Calculated properties

r2SCAN+rVV10 run on Na16Hg3Te8 (R3m) finished: calculated energy gap = 0.0 eV